Simulation summary

RuSbP [Pmn2<sub>1</sub>]; r2SCAN; a-axis length 3.067 Å; cell parameter along the b axis 5.558 Å; cell length c 6.304 Å; calculated density 7.844 g/cm^3; mean nearest-neighbour (NN) spacing 2.433 Å
La<sub>7</sub>YO<sub>12</sub> [Pm], external pressure of 6 GPa; r2SCAN; a-axis length 6.156 Å; cell parameter along the b axis 3.523 Å; cell length c 13.60 Å; calculated density 7.056 g/cm^3; mean nearest-neighbour (NN) spacing 2.378 Å; smallest first-neighbour distance of yttrium 2.305 Å
SrCaN<sub>4</sub> [C2]; r2SCAN; a-axis length 6.451 Å; cell parameter along the b axis 4.029 Å; cell length c 6.671 Å; calculated density 3.624 g/cm^3; mean nearest-neighbour (NN) spacing 1.616 Å; angle between the a and c axes of the conventional cell 103.8 °
Pd<sub>8</sub>Ag [I4/mmm], (001) in-plane biaxial strain of +2.4%; r2SCAN; a-axis length 8.537 Å; cell length c 3.795 Å; calculated density 11.52 g/cm^3; mean nearest-neighbour (NN) spacing 2.757 Å; smallest first-neighbour distance of palladium 2.748 Å; longest Pd–neighbour distance in the first coordination sphere 2.863 Å